According to PBEsol, PtAs2 (space group Pa-3) has a total magnetic moment per atom of 0.00 μ_B/atom.
According to r2SCAN, Ti6Ta2Co17Al6Si (space group Fm-3m) has a total magnetic moment per atom of 0.41 μ_B/atom.
According to r2SCAN+U, O3-NaCoO2 has a total magnetic moment per atom of 0.00 μ_B/atom.
At the HSE06 level, CsRbSrSnO4 (space group I-4) shows a total magnetic moment per atom of 0.00 μ_B/atom.
At the r2SCAN level, TlInP2 (space group R3m) shows a total magnetic moment per atom of 0.00 μ_B/atom.
According to r2SCAN, TiMo2In (space group P4/nmm) has a total magnetic moment per atom of 0.00 μ_B/atom.
At the r2SCAN level, CuTi35N36 (space group P4/mmm) shows a total magnetic moment per atom of 0.00 μ_B/atom.
According to PBEsol, LiMgPtGa (space group P-3m1) has a total magnetic moment per atom of 0.00 μ_B/atom.
At the HSE06 level, MgNiHfTi3O10 (space group P2/m) shows a total magnetic moment per atom of 0.00 μ_B/atom.
At the r2SCAN level, Ta2SiB2 (space group Pmmn) shows a total magnetic moment per atom of 0.00 μ_B/atom.
At the r2SCAN level, AlHf3N5 (space group P-31m) shows a total magnetic moment per atom of 0.00 μ_B/atom.
At the r2SCAN level, Lu2MgPtO6 (space group P21/c) shows a total magnetic moment per atom of 0.00 μ_B/atom.